| Compound | Case | Method | Remark | Result |
|---|---|---|---|---|
| OH-terminated amorphous HfO$_2$ (6.7 OH nm⁻²) | C atom (in C5H9O2; bonded to 4 C) of reacted tBuCOOH (split into C5H9O2 (on Hf) and H (on O)), adsorbed at an areal density of 0.84/nm² | PBEsol ΔSCF on r2SCAN+rVV10 geometries | not checked against measurements; one small patch, and a learned potential made the glass; other products may be lower | core-level C 1s binding-energy shift (relative to C bonded to 4 C in gaseous tBuCOOH) -1.13 eV |
| amorphous Si$_3$N$_4$ with 4.3×10¹⁴ cm⁻² NH$_2$ and 4.3×10¹⁴ cm⁻² NH | reaction N-H* + HfCl4 → N-HfCl3* + HCl at a full inhibitor layer of trichloro(propyl)silane (bound by Si(nPr)Cl3 + H* → SiC3H7Cl2* + HCl; 2.6 per nm²), surface cell area 1.16 nm², p = 10 Pa | transition-state theory on optB88-vdW//r2SCAN+rVV10 | not checked against measurements; an unconfirmed saddle; its edge-sharing tetrahedra may be unusually reactive; one patch of a glass that a learned potential made; the slab has a lower form; with estimated vibrations | base-10 logarithm of the per-site net rate in s⁻¹ at 150 °C, assuming no competing reactions -17.6; base-10 logarithm of the per-site net rate in s⁻¹ at 250 °C, assuming no competing reactions -14.6; base-10 logarithm of the per-site net rate in s⁻¹ at 350 °C, assuming no competing reactions -12.5 |